| Crystal | Case | Functional | Remark | Smallest-magnitude principal value of the ¹¹⁵In hyperfine tensor [MHz] | ¹¹⁵In A-tensor principal component (middle in magnitude) [MHz] | A(¹¹⁵In) principal value (largest in magnitude) [MHz] |
|---|---|---|---|---|---|---|
| bixbyite In<sub>2</sub>O<sub>3</sub> | (N<sub>O</sub>–F<sub>O</sub>) defect complex, charge +1, spin 1/2, about C1 symmetry, nucleus: In with 1 N at 2.11 Å, 4 O at 2.16 to 2.19 Å and 1 F at 2.28 Å, 2.11 Å from the atom with the most spin | HSE06 | the isotropic part lacks core polarization | -224 | -228 | -236 |